{"compound": "a-SiO2 of ordinary density, built by bond switching, containing one interstitial Li atom", "system": "charge +1, Fermi level at the gap centre, ⟨lowest-energy site⟩ averaged over the simulation cells", "method": "DFT (r2SCAN)", "remark": "not checked against measurements; the glass is a bond-switching model", "solution energy relative to bulk Li [eV]": -1.74, "solution energy with a gas-phase Li atom as reference [eV]": -3.31}